the gas-phase dissociative ionization e⁻ + SiCpF3 → SiCpF2 + F⁺ + 2 e⁻ by CCSD(T)//ωB97X-D3(BJ) (remark: not checked against measurements) → thermodynamic threshold energy at 0 K 24.36 eV
SiCl4 adsorbed on Ni/Si-terminated NiSi(111) precovered with 1.3 iPr-amd per nm², 1.54 nm² cell, iPr-amd: N,N'-diisopropylacetamidinate by RPBE//rev-vdW-DF2 (remark: the same calculation in rev-vdW-DF2 missed its lab check on clean surfaces) → binding energy to the surface (negative if bound) 0.16 eV
hydroxylated anatase TiO2(001), with 4.7 terminal OH per nm², surface Ti atom (bonded to 5 O, and to O of the adsorbate; 1.5 Å below the adsorbate-free surface's top heavy atom) beside the adsorbed product of the step O-TiBr3* + H2O → O-TiBr2(OH)* + HBr (earlier: TiBr4 binds at O-H and loses Br as HBr), coverage 0.78 per nm² by r2SCAN+rVV10 (remark: the real surface's full reconstruction is left out; the product may have lower forms) → min. Ti-O bond distance 1.82 Å, distance from Ti to its farthest bonded O neighbor 2.09 Å, distance from surface Ti to the bonded O atom of the adsorbate 1.96 Å
HfSiO4 (space group I41/amd), Si on Hf's site, net spin 2 μB at charge +2 and 1 μB at charge +1 by HISS (remark: the same atoms are lower as another defect) → mass-weighted structural difference ΔQ = (Σ mi ΔR_i²)^½ between charge states +2 and +1 2.83 amu^½ Å, maximum displacement of any atom between the q = +2 and q = +1 geometries 0.15 Å
ferroelectric orthorhombic HfO2, C_O-Ta_Hf, in its lowest form at each charge by HSE06 (remark: its two charges lie on unlike sites or axes; not checked against measurements) → (+3/-1) charge transition level above the VBM at -1.5% hydrostatic volume change 2.840 eV, (+3/-1) charge transition level above the VBM at +1.5% hydrostatic volume change 2.856 eV, thermodynamic transition level ε(+3/-1) relative to the valence band maximum under -2% biaxial strain in the (001) plane 2.800 eV, thermodynamic transition level ε(+3/-1) relative to the valence band maximum under +2% biaxial strain in the (001) plane 2.885 eV, (+3/-1) charge transition level above the VBM at -1% strain under uniaxial stress along [100] 2.832 eV, (+3/-1) charge transition level above the VBM at +1% strain under uniaxial stress along [100] 2.858 eV
V/1H-WS2 free-standing monolayer with a four-S vacancy cluster made of two adjacent empty columns (one V atom) by HSE06+rVV10 on r2SCAN+rVV10 geometries (remark: the same calculation in r2SCAN+rVV10 missed its lab check; a lower state that displaces an atom of the sheet isn't counted) → binding energy at the most stable site, relative to the free atom (positive = bound) 3.76 eV, energy of the lowest-energy site referenced to the adatom on the pristine sheet -2.24 eV
gas-phase dissociative electron attachment e⁻ + Al(OH)(Me-amd)2 → Al(OH)(Me-amd) + Me-amd⁻, Me-amd: N,N'-dimethylacetamidinato by B2GP-PLYP-D3(BJ)//ωB97X-D3(BJ) (remark: not checked against measurements) → thermodynamic threshold energy at 0 K 3.09 eV
a shorted capacitor of polar (Pca21) Hf0.5Zr0.5O2 (001) between Ti-ended TiN(111) electrodes, 8 cation planes thick, ordered alloy, rock-salt TiN strained to fit the film, single domain, polarization counted from cubic fluorite, with Ge in place of all the outermost cations at its top interface, polarized away from the top interface by LDA on r2SCAN+rVV10 geometries (remark: the same calculation in HSE06 missed its lab check; an interface reacted; the film became distorted at an interface) → EC − EF at the interface that the polarisation points away from 2.11 eV, electron Schottky barrier height with polarization pointing toward the interface 0.35 eV, hole Schottky barrier height with polarization pointing away from the interface 1.91 eV, Φp (P pointing toward the interface) 3.67 eV
alpha-Al2O3, La_Al-H_i, in its lowest form at each charge by DD-r2SCAN (remark: not checked against measurements) → relaxation volume (charge state -1, electron reservoir at the VBM) 23.5 Å^3, relaxation volume in charge state -1 with the Fermi level at the conduction band minimum 15.4 Å^3, rate of change of the formation energy with equibiaxial tensile strain in (001), charge -1, Fermi level at the top of the valence band -1016 meV/%, minimum ∂E_form/∂ε over orientations, uniaxial tension along [100] with lateral relaxation, charge state -1, Fermi level at Ev -445 meV/%, formation energy change per unit tensile strain under [100] uniaxial stress, highest value over orientations, q = -1, EF at the valence band maximum -285 meV/%
non-crystalline TiSi2O6, one Ne atom, at one cell's lowest site, centred 3.02 Å from the nearest atom of the undisturbed glass, closest contact Ne to O 3.02 Å by PBE0-D3(BJ) on r2SCAN+rVV10 geometries (remark: not checked against measurements; a learned potential made the glass) → solution energy (relative to the free gas, negative if bound) -0.09 eV
Si2N2O (space group Cmc21), interstitial Au, in the lowest form on its migration path by r2SCAN (remark: not checked against measurements) → P_min (q = +1, EF at VBM), lowest principal value of the elastic dipole tensor Pij (P > 0 for expansion) 0.2 eV, intermediate principal double-force moment of the defect (elastic dipole, positive = expansive), charge +1, Fermi level at the top of the valence band 1.1 eV, largest elastic dipole eigenvalue at charge +1, Fermi energy at the valence-band maximum (positive if the lattice expands) 2.3 eV
C (space group Fd-3m), Ir on C's site, charge 0, spin 1/2, about C3v symmetry, nucleus: C with 3 C at 1.50 Å and 1 Ir at 1.84 Å, 1.84 Å from the atom with the most spin by PBEsol on HSE06 geometries → A_iso(¹³C) 37.6 MHz, dipolar ¹³C hyperfine coupling constant T (A∥ = a_iso + 2T) 30.7 MHz, site spin magnetisation (Voronoi-cell integration) 0.244 electrons
non-crystalline Al2SiO5, reaction Al-O + H2 → Al-H + H-O of one molecule with one Al-O bond, at one 1.7 Å bond picked for a low transition state and for a low product, with the attacked Al bonded to 4 O, and the leaving O to 2 Al at an angle of 126° to the bond by rev-vdW-DF2 on r2SCAN+rVV10 geometries (remark: barely checked against measurements; a learned potential made the glass; other bonds change too; probably about 0.2 eV too low, to judge by coupled cluster on molecules; the search is unsure in glasses with a metal; the attacked bond doesn't fully break) → ΔE‡ (relative to the separated gas molecule and glass) 0.78 eV, activation energy relative to the molecule's lowest-energy state next to the bond 0.75 eV
ZrO2:(La,W) in the polar Pca2₁ phase, on 12.5% and 6.25% of cation sites respectively, stress-free, one quasi-random Zr26La4W2O64 cell, single domain, axis 1 the long one and 3 along the polarization as counted from fluorite by r2SCAN (remark: not checked against measurements) → stiffness coefficient C44 66 GPa, stiffness coefficient C55 51 GPa, stiffness coefficient C66 84 GPa
4H-SiC(0001) with one H adatom on each top-layer Si, reaction Si-H* + ZnEt2 → Si-ZnEt* + C2H6 (ligand exchange on a hydrogen-ended surface), 0.98 nm² cell by r2SCAN+rVV10 (remark: on the hexagonally stacked one of this polytype's two terraces) → saddle-point distance R(H···C) of the bond formed in the reaction 1.76 Å, saddle-point distance R(Zn···Si) of the bond formed in the reaction 2.67 Å, TS bond length of the scissile Si-H bond 1.97 Å, TS bond length of the scissile Zn-C bond 2.12 Å, lower limit on νi of the TS imaginary mode 1120 cm^-1
a-SiO2 surface at a coverage of 4.1 OH/nm², band of the O-C stretch of CH3 bonded to O (mixed with the bend of OH bonded to Si; the highest in wavenumber of 3 such; one mode per cell) at the reacting site before the step O-H* + O-Hf(OMe)3* → (O)2Hf(OMe)2* + MeOH (earlier: Hf(OMe)4 monomer binds at O-H and loses OMe as MeOH), 1.5 nm² cell by rev-vdW-DF2 (remark: not checked against measurements; one small patch, and a learned potential made the glass) → surface-normal component of the infrared intensity per cell 27 km/mol
non-crystalline Zr2Al2O7, reaction Zr-O + NH3 → Zr-NH2 + H-O of one molecule with one Zr-O bond, at one 2.17 Å bond picked for a low transition state, with the attacked Zr bonded to 7 O, and the leaving O to 1 Al and 2 Zr at angles of 99° and 138° to the bond, with the molecule beside it, before it reacts by r2SCAN+rVV10 (remark: a learned potential made the glass) → atoms-in-molecules (AIM) charge on the Zr undergoing attack 2.67 e, QTAIM charge of the leaving O atom -1.42 e, QTAIM charge of the molecule's N atom -1.31 e, QTAIM charge of the transferred H atom 0.42 e
amorphous indium gallium zinc oxide with an atomic ratio of In:Ga:Zn = 1:2:1, Zn atom (neighbours O at 1.82, 1.88 and 1.94 Å; nearest metal Ga at 2.72 Å; 3.38 Å from the defect) at an O vacancy (charge +2; the missing O was bonded to 1 In, 1 Ga and 2 Zn; nearest metals Ga at 2.5 Å, In at 2.6 Å, Zn at 2.6 Å, Zn at 3.4 Å and Ga at 3.5 Å) by r2SCAN ΔSCF (remark: not checked against measurements; a learned potential made the glass; without the cell's charged background, about 0.2 eV higher per unit of positive charge) → Zn 2p core-level shift (CLS) from the mean Zn binding energy in the pristine film 1.10 eV
Zr_Mg + V_Mg co-doped rocksalt MgO (2 and 2 per 16 f.u.), lowest arrangement found, stress-free, space group C2/m, pseudocubic axes a ≤ b ≤ c, single domain at 0 K and fixed strain by LDA (remark: the same calculation in r2SCAN+rVV10 missed its lab check; r2SCAN+rVV10 misses the rise in permittivity seen in real (Be,Mg)O films) → avg. static dielectric constant κ 12.7, εs along a 10.6, total (electronic + ionic) dielectric constant along b 13.7, static k value in the c direction 13.7
the gas-phase silylation SiBr4 + SiH2Cl2 → SiHCl2SiBr3 + HBr by CCSD(T)//ωB97X-D3(BJ) (remark: not checked against measurements; its basis overbinds saddles with such heavy atoms, so the barrier is probably too low) → activation enthalpy at 298 K relative to the separated reactants on the singlet surface 268.7 kJ mol⁻¹
the transition state of the gas-phase ligand exchange Ir(acac)(CO)2 + TiCl4 → IrCl(CO)2 + Ti(acac)Cl3, singlet path, step 1 of 2; acac: acetylacetonate by ωB97X-D3(BJ) → Ti–O distance (bond formed in the reaction) 2.01 Å, Mayer bond index of the Ti-O bond that the reaction creates 0.43
InP (space group F-43m, #216), Bi on P's site at the In core of the 90° Shockley partial, Burgers vector 1/6⟨112⟩, line along ⟨110⟩, glide plane (111), core structure: glide set, with the double-period reconstruction, one defect per 16.7 Å of line by dielectric-dependent r2SCAN hybrid on r2SCAN geometries (remark: the same calculation in r2SCAN missed its lab check in Si; the core shifts or is rebuilt, so it depends on the defects' spacing; includes the potential of a charged line, which depends on the cell) → defect–dislocation binding energy (>0 attractive), Fermi level 64% up the band gap, core charge +2, bulk charge 0 0.75 eV
InN (space group P63mc) doped with 2.0×10²¹ cm⁻³ Sn (6.25% of the In sublattice), periodic array of neutral dopants, at the undoped r2SCAN lattice, no spin-orbit coupling by HSE06 on r2SCAN geometries (remark: not checked against measurements) → cell volume times rms matrix element of the dopant potential between conduction states separated by 0.55 Å⁻¹ and lying 1.44 eV from the band edge 49 eV Å³
β-Ga2O3 (space group C2/m, #12), Bi_Ga center, on the Ga site with 6 O neighbours at a mean 2.00 Å, net spin 1 μB at charge +1 and 0 μB at charge 0 by DD-r2SCAN (remark: the host also self-traps holes; such barriers missed their lab check, and real ones can be far lower) → classical barrier for hole capture at charge state 0 (configuration-coordinate diagram) 0.94 eV, nonradiative hole capture barrier in the Marcus approximation, charge state 0 before capture 0.70 eV